Within r2SCAN, a Ga atom (neighbours O at 1.81, 1.84, 1.86 and 1.95 Å; H at 1.94 Å; nearest metal Ga at 3.18 Å; 1.94 Å from the defect) at interstitial H (charge 0; as H on metal; nearest metals Ga at 1.8 Å, Ga at 1.9 Å, Ga at 2.4 Å, Ga at 2.9 Å and Ga at 3.0 Å) in a-Ga2O3 (remark: a learned potential made the glass; the structure isn't a minimum in HSE06; this method's Ga and In couplings were 30 to 70% too small in two measured radicals; the isotropic part lacks core polarization; this form is never the stable one in HSE06) is found to have a ⁶⁹Ga isotropic hyperfine coupling constant of -42.5 MHz, a ⁶⁹Ga principal HFCC (smallest in magnitude) of -32.9 MHz, a principal ⁶⁹Ga HFCC (middle in magnitude) of -46.7 MHz and a ⁶⁹Ga hyperfine principal value (largest in magnitude) of -47.8 MHz.

Within HSE06 on r2SCAN geometries, a Ga atom (neighbours O at 1.81, 1.85 and 1.87 Å; H at 1.84 Å; nearest metal Zn at 2.83 Å; 1.79 Å from the defect) at an O vacancy holding one H (charge 0; as H on metal; the missing O was bonded to 2 Ga and 1 Zn; nearest metals Ga at 1.8 Å, Ga at 1.9 Å, Zn at 2.6 Å, Ga at 3.5 Å and Zn at 3.6 Å) in amorphous indium gallium zinc oxide with an atomic ratio of In:Ga:Zn = 1:3:2 (remark: not checked against measurements; a learned potential made the glass; this method's Ga and In couplings were 30 to 70% too small in two measured radicals; the isotropic part lacks core polarization; this form is never the stable one in HSE06) is found to have a ⁶⁹Ga isotropic hyperfine coupling constant of 896 MHz, a ⁶⁹Ga principal HFCC (smallest in magnitude) of 858 MHz, a principal ⁶⁹Ga HFCC (middle in magnitude) of 860 MHz and a ⁶⁹Ga hyperfine principal value (largest in magnitude) of 971 MHz.

A Ga atom (neighbours O at 1.89, 1.93, 2.04 and 2.17 Å; H at 1.97 Å; nearest metal Ga at 2.72 Å; 1.76 Å from the defect) with the most spin in its sphere at an O vacancy holding one H (charge 0; as H on metal; the missing O was bonded to 2 Ga and 1 Zn; nearest metals Ga at 1.8 Å, Zn at 2.0 Å, Ga at 2.2 Å, Ga at 2.6 Å and Ga at 2.8 Å) in gallium zinc oxide (amorphous, 5 Ga per 1 Zn) was studied in LAK on r2SCAN geometries (remark: not checked against measurements; a learned potential made the glass; the isotropic part lacks core polarization; this form is never the stable one in HSE06), where its ⁶⁹Ga isotropic hyperfine coupling constant equals 1988 MHz, its ⁶⁹Ga principal HFCC (smallest in magnitude) equals 1943 MHz, its principal ⁶⁹Ga HFCC (middle in magnitude) equals 1943 MHz and its ⁶⁹Ga hyperfine principal value (largest in magnitude) equals 2078 MHz.

A Ga atom (neighbours O at 1.83, 1.84 and 1.86 Å; nearest metal In at 2.94 Å; 1.67 Å from the defect) with the most spin in its sphere at an O vacancy (charge +1; the missing O was bonded to 2 In, 1 Ga and 1 Zn; nearest metals Ga at 1.7 Å, Zn at 2.0 Å, In at 2.5 Å, In at 2.9 Å and Ga at 3.2 Å) in low-density a-InGaZnO4 (ρ = 5.53 g/cm³) was studied in r2SCAN (remark: not checked against measurements; a learned potential made the glass; this method's Ga and In couplings were 30 to 70% too small in two measured radicals; the isotropic part lacks core polarization; this form is never the stable one in HSE06), where its ⁶⁹Ga isotropic hyperfine coupling constant equals 1382 MHz, its ⁶⁹Ga principal HFCC (smallest in magnitude) equals 1323 MHz, its principal ⁶⁹Ga HFCC (middle in magnitude) equals 1326 MHz and its ⁶⁹Ga hyperfine principal value (largest in magnitude) equals 1496 MHz.

Within HSE06 on r2SCAN geometries, a Ga atom (neighbours O at 1.82, 1.84, 1.84 and 1.88 Å; nearest metal Zn at 3.01 Å; 4.8 Å from the defect) at an O vacancy (charge +1; the missing O was bonded to 2 Ga and 1 Zn; nearest metals Ga at 1.8 Å, Zn at 2.2 Å, Ga at 2.9 Å, Zn at 2.9 Å and Ga at 3.2 Å) in gallium zinc oxide (amorphous, 1 Ga per 1 Zn) (remark: not checked against measurements; a learned potential made the glass; this method's Ga and In couplings were 30 to 70% too small in two measured radicals; the isotropic part lacks core polarization; this form is never the stable one in HSE06) is found to have a ⁶⁹Ga isotropic hyperfine coupling constant of 46.0 MHz, a ⁶⁹Ga principal HFCC (smallest in magnitude) of 43.1 MHz, a principal ⁶⁹Ga HFCC (middle in magnitude) of 43.6 MHz and a ⁶⁹Ga hyperfine principal value (largest in magnitude) of 51.2 MHz.

A Ga atom (neighbours O at 1.91, 1.91, 1.95, 1.98 and 2.04 Å; H at 1.91 Å; nearest metal Ga at 2.79 Å; 1.91 Å from the defect) at interstitial H (charge 0; as H on metal; nearest metals Zn at 1.7 Å, Ga at 1.9 Å, Ga at 2.6 Å, Zn at 2.8 Å and Ga at 3.4 Å) in amorphous Ga-Zn oxide (Ga:Zn = 2:1) was studied in LAK on r2SCAN geometries (remark: a learned potential made the glass; the structure isn't a minimum in HSE06; the isotropic part lacks core polarization; this form is never the stable one in HSE06), where its ⁶⁹Ga isotropic hyperfine coupling constant equals -129 MHz, its ⁶⁹Ga principal HFCC (smallest in magnitude) equals -109 MHz, its principal ⁶⁹Ga HFCC (middle in magnitude) equals -137 MHz and its ⁶⁹Ga hyperfine principal value (largest in magnitude) equals -140 MHz.

A Ga atom (neighbours O at 1.80, 1.82 and 1.86 Å; nearest metal Zn at 2.91 Å; 1.6 Å from the defect) with the most spin in its sphere at an O vacancy (charge +1; the missing O was bonded to 1 In, 1 Ga and 2 Zn; nearest metals Ga at 1.6 Å, In at 2.1 Å, Zn at 2.2 Å, Zn at 2.9 Å and Zn at 2.9 Å) in amorphous indium gallium zinc oxide with an atomic ratio of In:Ga:Zn = 5:1:6 was studied in r2SCAN (remark: not checked against measurements; a learned potential made the glass; it may ionize in a larger cell; this method's Ga and In couplings were 30 to 70% too small in two measured radicals; the isotropic part lacks core polarization; this form is never the stable one in HSE06), where its ⁶⁹Ga isotropic hyperfine coupling constant equals 731 MHz, its ⁶⁹Ga principal HFCC (smallest in magnitude) equals 681 MHz, its principal ⁶⁹Ga HFCC (middle in magnitude) equals 682 MHz and its ⁶⁹Ga hyperfine principal value (largest in magnitude) equals 830 MHz.

A Ga atom (neighbours O at 1.80, 1.83, 1.89 and 1.93 Å; nearest metal Ga at 3.06 Å; 4.47 Å from the defect) at interstitial H (charge 0; as H on metal; nearest metals Ga at 2.2 Å, In at 2.8 Å, Ga at 2.8 Å, Ga at 3.0 Å and Ga at 3.1 Å) in amorphous In-Ga oxide (In:Ga = 1:5) was studied in r2SCAN (remark: a learned potential made the glass; the structure isn't a minimum in HSE06; this method's Ga and In couplings were 30 to 70% too small in two measured radicals; the isotropic part lacks core polarization; this form is never the stable one in HSE06), where its ⁶⁹Ga isotropic hyperfine coupling constant equals 16.7 MHz, its ⁶⁹Ga principal HFCC (smallest in magnitude) equals 14.2 MHz, its principal ⁶⁹Ga HFCC (middle in magnitude) equals 14.5 MHz and its ⁶⁹Ga hyperfine principal value (largest in magnitude) equals 21.5 MHz.

Within r2SCAN, a Ga atom (neighbours O at 1.85, 1.86, 1.87 and 1.90 Å; nearest metal Zn at 3.00 Å; 4.74 Å from the defect) at an O vacancy (charge +1; the missing O was bonded to 1 Ga and 2 Zn; nearest metals Ga at 1.8 Å, Zn at 2.0 Å, Zn at 2.4 Å, Zn at 3.5 Å and Zn at 3.7 Å) in amorphous indium gallium zinc oxide with an atomic ratio of In:Ga:Zn = 1:1:2 (remark: not checked against measurements; a learned potential made the glass; this method's Ga and In couplings were 30 to 70% too small in two measured radicals; the isotropic part lacks core polarization; this form is never the stable one in HSE06) is found to have a ⁶⁹Ga isotropic hyperfine coupling constant of 25.4 MHz, a ⁶⁹Ga principal HFCC (smallest in magnitude) of 23.9 MHz, a principal ⁶⁹Ga HFCC (middle in magnitude) of 24.1 MHz and a ⁶⁹Ga hyperfine principal value (largest in magnitude) of 28.3 MHz.

Within r2SCAN, a Ga atom (neighbours O at 1.89, 1.90 and 1.93 Å; nearest metal Ga at 2.88 Å; 1.68 Å from the defect) with the most spin in its sphere at an O vacancy (charge +1; the missing O was bonded to 2 Ga and 1 Zn; nearest metals Ga at 1.7 Å, Zn at 2.0 Å, Ga at 2.6 Å, Zn at 3.4 Å and Ga at 3.5 Å) in amorphous indium gallium zinc oxide with an atomic ratio of In:Ga:Zn = 1:2:1 (remark: not checked against measurements; a learned potential made the glass; this method's Ga and In couplings were 30 to 70% too small in two measured radicals; the isotropic part lacks core polarization; this form is never the stable one in HSE06) is found to have a ⁶⁹Ga isotropic hyperfine coupling constant of 3369 MHz, a ⁶⁹Ga principal HFCC (smallest in magnitude) of 3289 MHz, a principal ⁶⁹Ga HFCC (middle in magnitude) of 3290 MHz and a ⁶⁹Ga hyperfine principal value (largest in magnitude) of 3530 MHz.

A Ga atom (neighbours O at 1.89, 1.89, 1.92, 2.01 and 2.02 Å; H at 2.14 Å; nearest metal Ga at 2.91 Å; 2.14 Å from the defect) at interstitial H (charge 0; as H on metal; nearest metals Zn at 2.0 Å, Ga at 2.1 Å, Ga at 2.6 Å, Ga at 2.9 Å and Ga at 3.2 Å) in amorphous indium gallium zinc oxide with an atomic ratio of In:Ga:Zn = 1:4:1 was studied in LAK on r2SCAN geometries (remark: a learned potential made the glass; the isotropic part lacks core polarization; this form is never the stable one in HSE06), where its ⁶⁹Ga isotropic hyperfine coupling constant equals -95.0 MHz, its ⁶⁹Ga principal HFCC (smallest in magnitude) equals -89.0 MHz, its principal ⁶⁹Ga HFCC (middle in magnitude) equals -98.0 MHz and its ⁶⁹Ga hyperfine principal value (largest in magnitude) equals -99.0 MHz.

A Ga atom (neighbours O at 1.82, 1.86, 1.86 and 1.86 Å; nearest metal In at 3.04 Å; 4.83 Å from the defect) at an O vacancy (charge +1; the missing O was bonded to 1 In, 2 Ga and 1 Zn; nearest metals Ga at 1.8 Å, Ga at 2.3 Å, In at 2.3 Å, Zn at 2.8 Å and Ga at 3.4 Å) in amorphous indium gallium zinc oxide with an atomic ratio of In:Ga:Zn = 2:3:1 was studied in r2SCAN (remark: not checked against measurements; a learned potential made the glass; this method's Ga and In couplings were 30 to 70% too small in two measured radicals; the isotropic part lacks core polarization; this form is never the stable one in HSE06), where its ⁶⁹Ga isotropic hyperfine coupling constant equals 48.4 MHz, its ⁶⁹Ga principal HFCC (smallest in magnitude) equals 45.9 MHz, its principal ⁶⁹Ga HFCC (middle in magnitude) equals 46.4 MHz and its ⁶⁹Ga hyperfine principal value (largest in magnitude) equals 52.8 MHz.

Within r2SCAN, a Ga atom (neighbours O at 1.81, 1.85, 1.86 and 1.87 Å; nearest metal Zn at 2.75 Å; 4.11 Å from the defect) at an O vacancy (charge +1; the missing O was bonded to 1 Ga and 3 Zn; nearest metals Ga at 1.6 Å, Zn at 2.0 Å, Zn at 2.2 Å, Zn at 2.3 Å and Zn at 3.2 Å) in gallium zinc oxide (amorphous, 1 Ga per 2 Zn) (remark: not checked against measurements; a learned potential made the glass; this method's Ga and In couplings were 30 to 70% too small in two measured radicals; the isotropic part lacks core polarization; this form is never the stable one in HSE06) is found to have a ⁶⁹Ga isotropic hyperfine coupling constant of 48.1 MHz, a ⁶⁹Ga principal HFCC (smallest in magnitude) of 45.9 MHz, a principal ⁶⁹Ga HFCC (middle in magnitude) of 46.1 MHz and a ⁶⁹Ga hyperfine principal value (largest in magnitude) of 52.2 MHz.

A Ga atom (neighbours O at 1.89, 1.91, 1.92, 1.95 and 1.96 Å; nearest metal Ga at 2.93 Å; 4.8 Å from the defect) at an O vacancy (charge +1; the missing O was bonded to 1 In and 3 Ga; nearest metals Ga at 1.8 Å, Ga at 1.8 Å, Ga at 2.3 Å, In at 2.8 Å and Ga at 3.1 Å) in indium gallium oxide (amorphous, 1 In per 2 Ga) was studied in r2SCAN (remark: not checked against measurements; a learned potential made the glass; this method's Ga and In couplings were 30 to 70% too small in two measured radicals; the isotropic part lacks core polarization; this form is never the stable one in HSE06), where its ⁶⁹Ga isotropic hyperfine coupling constant equals 46.5 MHz, its ⁶⁹Ga principal HFCC (smallest in magnitude) equals 44.5 MHz, its principal ⁶⁹Ga HFCC (middle in magnitude) equals 44.8 MHz and its ⁶⁹Ga hyperfine principal value (largest in magnitude) equals 50.3 MHz.

A Ga atom (neighbours O at 1.82, 1.88 and 1.90 Å; nearest metal Zn at 2.90 Å; 1.72 Å from the defect) with the most spin in its sphere at an O vacancy (charge +1; the missing O was bonded to 2 Ga and 1 Zn; nearest metals Ga at 1.7 Å, Ga at 1.7 Å, Zn at 2.0 Å, Zn at 3.1 Å and Zn at 3.5 Å) in amorphous indium gallium zinc oxide with an atomic ratio of In:Ga:Zn = 1:3:6 was studied in LAK on r2SCAN geometries (remark: not checked against measurements; a learned potential made the glass; the isotropic part lacks core polarization; this form is never the stable one in HSE06), where its ⁶⁹Ga isotropic hyperfine coupling constant equals 2772 MHz, its ⁶⁹Ga principal HFCC (smallest in magnitude) equals 2690 MHz, its principal ⁶⁹Ga HFCC (middle in magnitude) equals 2690 MHz and its ⁶⁹Ga hyperfine principal value (largest in magnitude) equals 2937 MHz.